DFT results

| Formula | Symmetry | measured | Functional | Remark | Calculated VBM–CBM gap [eV] |
|---|---|---|---|---|---|
| TlSmP2Se6 | P21 | - | HSE06 | 4f levels left out | 2.1 |
| monoclinic AsBaSe$_2$ | C2 | - | HSE06 | - | 1.9 |
| orthorhombic AuCa$_6$Rh$_2$ | Immm | - | r2SCAN | - | 0.0 |
| triclinic C$_{12}$H$_{17}$NOZn | P-1 | - | HSE06 | - | 2.9 |
| orthorhombic AgF$_7$Tl$_2$ | Cmmm | - | HSE06 | - | 2.9 |
| orthorhombic Co$_2$InTi$_2$ | Cmmm | - | r2SCAN | - | 0.0 |
| monoclinic La$_4$N$_2$S | C2/m | - | r2SCAN | - | 0.0 |
| tetragonal CaHfSb | P4/nmm | - | r²SCAN+rVV10 | - | 0.0 |
| tetragonal ordered Na$_{1.5}$Li$_{0.5}$Te | P-4m2 | - | HSE06 | - | 3.1 |
| Ba2HgAsP | Cmc21 | - | r²SCAN+rVV10 | - | 0.4 |
| Li6O(PO4)Cl | F-43m | - | GW (G0W0@r²SCAN) | - | 9.0 |
| orthorhombic S$_3$SrTh | Pnma | - | HSE06 | - | 2.8 |
| trigonal S | P3$_2$21 | S (Fddd): band gap 2.65 eV (298 K) | r²SCAN+rVV10 | - | 2.1 |
| monoclinic Cl$_6$Te$_4$U | C2/m | - | HSE06 | - | 0.9 |
| monoclinic Ba$_6$Cl$_2$S$_3$Se | C2/m | - | HSE06 | - | 0.0 |
| monoclinic H$_7$K$_3$Si | C2/m | - | HSE06 | - | 3.5 |
| Al2TiI2Br6 | C2/m | - | HSE06 | - | 3.0 |
| orthorhombic BeH$_4$Rb$_2$ | Pnma | - | HSE06 | - | 5.8 |
| tetragonal Ga$_2$Se$_2$Te | I4$_1$md | - | HSE06 | - | 2.5 |
| orthorhombic CuSSe | Pmn2$_1$ | CuSSe (phase not stated): band gap 0 eV (a metal, no gap) | HSE06 | - | 0.0 |
| orthorhombic Ga$_5$Ru$_6$Ti | Cmmm | - | r2SCAN | - | 0.0 |
| orthorhombic AgKNpS$_3$ | Cmcm | - | HSE06 | - | 2.0 |
| trigonal AsCl$_6$KSr | P312 | - | HSE06 | - | 4.5 |
| tetragonal O$_4$RhSr$_2$ | I4/mmm | - | HSE06 | - | 0.0 |
| SrCaHf2O6 | Pmc21 | - | HSE06 | - | 6.0 |
| La2PbSb | Cmcm | - | r²SCAN+rVV10 | - | 0.0 |
| monoclinic AsCs$_2$CuO$_4$ | P2$_1$/m | - | HSE06 | - | 3.7 |
| trigonal Nb$_2$O$_8$Rb$_3$Sc | P-3m1 | - | HSE06 | - | 5.6 |
| C24H32N4O6 | P-1 | - | HSE06 | - | 4.3 |
| rhombohedral ordered Rb$_{0.375}$K$_{0.625}$H | R-3m | - | r2SCAN | - | 3.4 |
| antiperovskite CuFe$_3$N | - | - | r2SCAN | - | 0.0 |
| AgCuSe | Pnma | - | HSE06 | - | 0.8 |